Calculated properties

compound & symmetry & system & theory & surface energy per unit area [J/m^2] \\
\hline
BaGaGe & P63/mmc & (10-12) surface & r²SCAN+rVV10 & 0.64 \\
Ga5Al(BO3)6 & P-3 & (10-13) surface & DFT-r2SCAN & 1.19 \\
Zr3Bi2H4 & I4/mmm & (001) surface & r²SCAN+rVV10 & 0.39 \\
BaPt & Fm-3m & (100) surface & DFT-PBE & 0.31 \\
D03 LaMg3 & - & (110) surface & r²SCAN+rVV10 & 1.02 \\
RbYCu2Sb2 & P-3m1 & (0001) surface, alternative slab cut & DFT-r2SCAN & 0.62 \\
Hf2MoPd & Fm-3m & (110) surface & r²SCAN+rVV10 & 2.50 \\
CsSiHS & P21/m & (001) surface & r²SCAN+rVV10 & 0.20 \\
rock-salt PbTe & Fm-3m & (111) surface & r²SCAN+rVV10 & 0.47 \\
Y2IrAu2 & I4/mmm & (103) surface & r²SCAN+rVV10 & 1.60 \\
RhSn2 & I4/mcm & (101) surface & DFT-r2SCAN & 0.83 \\
Ca2Si3 & Cmcm & (010) surface & DFT-r2SCAN & 0.54 \\
La3Tl5 & Cmcm & (001) surface & DFT-PBE & 0.73 \\
Ruddlesden–Popper Cs2SnI2Cl2 & I4/mmm & (100) surface & vdW-DF-cx & 0.21 \\
PdPb2 & I4/mcm & (110) surface, alternative slab cut & r²SCAN+rVV10 & 0.69 \\
L12 PtAu3 & Pm-3m & (221) surface & r²SCAN+rVV10 & 1.57 \\